{"compound": "KRhO2", "space_group": "R-3m", "system": "Co substituting for Rh, 1 in 7", "method": "HSE06 hybrid DFT", "calculated maximum bandgap in the neighbourhood of the Fermi energy [eV]": 3.067, "calculated energy of the lowest unoccupied state relative to the highest occupied state [eV]": 3.067}
{"compound": "ordered Ga0.625Al0.375P", "space_group": "Pm, monoclinic", "system": "neutral vacant Al site (site 1 of 3), 32-atom simulation cell", "method": "DSH", "calculated maximum bandgap in the neighbourhood of the Fermi energy [eV]": 1.127}